First-principles data

transition-state theory on r2SCAN+rVV10 gives the reaction O-H* + Mo(NtBu)2(NMe2)2 → O-Mo(NtBu)(NHtBu)(NMe2)2* (Mo(NtBu)2(NMe2)2 = bis(tert-butylimido)bis(dimethylamido)molybdenum) on methylated amorphous SiO2 with 2.8 Si-CH3/nm² and 1.4 OH/nm² (model of SiOCH) (in-plane cell area 1.45 nm², pressure of the gas 10 Pa) (remark: this method missed its lab check on sticking probabilities; one patch of a glass that a learned potential made; the slab may have a lower form; with estimated vibrations) a log₁₀ of the Arrhenius prefactor for the surface reaction starting from the adsorbed state, in s⁻¹, at 250 °C of 11.9 and a log10 of the forward rate constant from the adsorbed state (s⁻¹) at 250 °C of 8.6. transition-state theory on r2SCAN+rVV10 predicts that the reaction HfCp(NMe2)3 → Hf(C5H5)(NMe2)2* + NMe2* (HfCp(NMe2)3 = (cyclopentadienyl)tris(dimethylamido)hafnium) at a full inhibitor layer of octylphosphonic acid (bound by OctPO3H2 → PC8H18O3* + ½ H2; 5.4 per nm²), less one molecule per cell, on bare W(110) (1.48 nm² cell, gas at 10 Pa) (remark: not checked against measurements; a surface atom is drawn up, over an unknown barrier; from a constrained structure, not a true saddle; the inhibitors move aside, over an unknown barrier; the reference layer relaxed to a lower form; with estimated vibrations) has a log₁₀ of the Arrhenius prefactor for the surface reaction starting from the adsorbed state, in s⁻¹, at 250 °C of 8.2 and a log10 of the forward rate constant from the adsorbed state (s⁻¹) at 250 °C of -81.3. transition-state theory on r2SCAN+rVV10 predicts that the reaction [C2H5O]* + Ru(EtCp)2 → EtCp* + [C2H5O]Ru(EtCp) (Ru(EtCp)2 = bis(ethylcyclopentadienyl)ruthenium) at a full inhibitor layer of ethanol (bound by EtOH + OH* → C2H5O* + H2O; 5.9 per nm²), less one molecule per cell, on amorphous HfO2 with 6.7 OH per nm² (1.19 nm² cell, gas at 10 Pa) (remark: not checked against measurements; from a constrained structure, not a true saddle; one patch of a glass that a learned potential made; with estimated vibrations) has a log₁₀ of the Arrhenius prefactor for the surface reaction starting from the adsorbed state, in s⁻¹, at 250 °C of 12.5 and a log10 of the forward rate constant from the adsorbed state (s⁻¹) at 250 °C of -39.7. transition-state theory on r2SCAN+rVV10 predicts that the reaction N-H* + Mo(MeCp)(CO)2(NO) → N-Mo(CO)2(NO)* + MeCpH (Mo(MeCp)(CO)2(NO) = dicarbonyl(methylcyclopentadienyl)(nitrosyl)molybdenum) at a full inhibitor layer of acetic acid (bound by AcOH + NH2* → C2H3O2* + NH3; 4.3 per nm²) on amorphous Si3N4 with 4.3 NH2 and 4.3 NH per nm² (1.16 nm² cell, gas at 10 Pa) (remark: not checked against measurements; its edge-sharing tetrahedra may be unusually reactive; one patch of a glass that a learned potential made; the slab has a lower form; with estimated vibrations) has a log₁₀ of the Arrhenius prefactor for the surface reaction starting from the adsorbed state, in s⁻¹, at 250 °C of 11.7 and a log10 of the forward rate constant from the adsorbed state (s⁻¹) at 250 °C of -12.9. transition-state theory on r2SCAN+rVV10 gives the reaction O-H* + Mo(PhEt)2 → O-Mo(PhEt)(PhEt·H)* (Mo(PhEt)2 = bis(ethylbenzene)molybdenum) at a full inhibitor layer of ethanol (bound by EtOH + OH* → C2H5O* + H2O; 5.4 per nm²) on amorphous Al2O3 surface with an OH density of 7.2 nm⁻² (in-plane cell area 1.11 nm², pressure of the gas 10 Pa) (remark: not checked against measurements; a spectator ligand has slipped on or left its metal; crowded by its periodic images; from a constrained structure, not a true saddle; one patch of a glass that a learned potential made; the slab has a lower form; with estimated vibrations) a log₁₀ of the Arrhenius prefactor for the surface reaction starting from the adsorbed state, in s⁻¹, at 250 °C of 12.2 and a log10 of the forward rate constant from the adsorbed state (s⁻¹) at 250 °C of -19.2. transition-state theory on r2SCAN+rVV10 predicts that the reaction [C4H9S]* + MoOF4 → F* + [C4H9S]MoOF3* at a full inhibitor layer of butanethiol (bound by BuSH → C4H9S* + ½ H2; 5.6 per nm²), less one molecule per cell, on bare TiN(100) surface (in-plane cell area 1.78 nm², pressure of the gas 10 Pa) (remark: not checked against measurements; from a constrained structure, not a true saddle; the adsorbed precursor is ionized, so this holds only at about one per cell; the rate leaves out the wait in a deeper state, so may be far too fast; the reference layer relaxed to a lower form; the top may be a constrained point on the way into the layer; with estimated vibrations) has a log₁₀ of the Arrhenius prefactor for the surface reaction starting from the adsorbed state, in s⁻¹, at 400 °C of 12.2 and a log10 of the forward rate constant from the adsorbed state (s⁻¹) at 400 °C of 8.8. transition-state theory on r2SCAN+rVV10 gives the reaction Ru(EtCp)(NC4H4) → Ru(EtCp)* + NC4H4* (Ru(EtCp)(NC4H4) = (ethylcyclopentadienyl)(pyrrolyl)ruthenium) at a full inhibitor layer of butanethiol (bound by BuSH → C4H9S* + ½ H2; 5.7 per nm²) on bare Ru(0001) (1.57 nm² cell, gas at 10 Pa) (remark: not checked against measurements; from a constrained structure, not a true saddle; the inhibitors move aside, over an unknown barrier; with estimated vibrations) a log₁₀ of the Arrhenius prefactor for the surface reaction starting from the adsorbed state, in s⁻¹, at 250 °C of 12.9 and a log10 of the forward rate constant from the adsorbed state (s⁻¹) at 250 °C of -41.5. transition-state theory on r2SCAN+rVV10 gives the reaction Ru(C6H6)(chd) → C12H13Ru* + H* (by C-H scission; Ru(C6H6)(chd) = (benzene)(1,3-cyclohexadiene)ruthenium) on amorphous MoO3 slab with a surface OH density of 4.1 per nm², modeling the native oxide on molybdenum (in-plane cell area 1.46 nm², pressure of the gas 10 Pa) (remark: this method missed its lab check on sticking probabilities; a lower path may exist; an upper limit; its electronic state is in doubt; one patch of a glass that a learned potential made; with estimated vibrations) a log₁₀ of the Arrhenius prefactor for the surface reaction starting from the adsorbed state, in s⁻¹, at 250 °C of 13.0 and a log10 of the forward rate constant from the adsorbed state (s⁻¹) at 250 °C of -1.4.